tetragonal BaTiO3 [P4mm] by DFT-PBEsol (remark: doubtful: it includes the strain energy of another functional's geometry) => formation energy from the elements -3.18 eV per atom [measured: formation enthalpy -1659.8 kJ/mol (298 K)]
Tl2Ag2SnS4 (thallium silver tin sulfide) [Ibam] by DFT-PBE => average electron effective mass 0.40 mₑ